Simulation summary

h-BN [P63/mmc], Al on B's site next to O on N's site, at the measured lattice, charge +1; r²SCAN (remark: such values missed their lab check); ΔE$_B$(N 1s) relative to the perfect crystal (initial state, mean of 2 atoms 2.1 Å from the defect centre) -0.28 eV; N 1s binding energy shift relative to defect-free bulk in the initial-state approximation (single atom 2.5 Å from the defect centre) 2.40 eV; ΔE$_B$(N 1s) relative to the perfect crystal (initial state, mean of 2 atoms 2.6 Å from the defect centre) 1.19 eV; ΔE$_B$(N 1s) relative to the perfect crystal (initial state, mean of 2 atoms 3.2 Å from the defect centre) 1.10 eV
wurtzite gallium nitride [P6$_3$mc, No. 186], In replacing Ga next to Li replacing Ga, defect charge of -2; r²SCAN (remark: such values missed their lab check); N 1s binding energy shift relative to defect-free bulk in the initial-state approximation (single atom 1.3 Å from the defect centre) -1.91 eV; N 1s binding energy shift relative to defect-free bulk in the initial-state approximation (single atom 2.3 Å from the defect centre) -0.93 eV; N 1s binding energy shift relative to defect-free bulk in the initial-state approximation (single atom 2.5 Å from the defect centre) -1.80 eV; N 1s binding energy shift relative to defect-free bulk in the initial-state approximation (single atom 2.6 Å from the defect centre) -1.79 eV; ΔE$_B$(N 1s) relative to the perfect crystal (initial state, mean of 2 atoms 3.3 Å from the defect centre) -0.81 eV; N 1s binding energy shift relative to defect-free bulk in the initial-state approximation (single atom 3.4 Å from the defect centre) -1.85 eV